Task: estimate the PBEsol on r²SCAN geometries result for interstitial Cl (1.5 Å into the orthorhombic Hf0.5Zr0.5O2 from the electrode's outer plane that the polarization points towards; nearest its centre are Cl at 0.0 Å, Ti at 2.4 Å and Ti at 2.5 Å) in a stack of o-phase Hf₀.₅Zr₀.₅O₂ MIM stack (TiN(111) electrodes, O excess of 5.6 atoms nm⁻²) (remark: atoms' shifts narrowly missed their lab check; one small model of the interface; the oxide has a head-to-head domain wall; includes a wider rearrangement of the stack; atoms move off their sites).
Answer: initial-state Ti 2p binding energy shift due to the defect, for a single atom 2.4 Å from the defect centre -0.32 eV, defect-induced chemical shift of the titanium 2p binding energy (initial state, one atom, lower-valued of 2 environments at 2.5 Å from the defect centre) -0.39 eV, change in Ti 2p binding energy on introducing the defect (initial-state model, single atom, higher in value of 2 kinds of site 2.5 Å from the defect centre) -0.29 eV, defect-induced initial-state Hf 4f binding-energy shift averaged over 2 atoms 2.6 Å from the defect center 0.01 eV, defect-induced chemical shift of the oxygen 1s binding energy (initial state, one atom, lower-valued of 2 environments at 2.7 Å from the defect centre) -0.01 eV and change in O 1s binding energy on introducing the defect (initial-state model, single atom, higher in value of 2 kinds of site 2.7 Å from the defect centre) 0.10 eV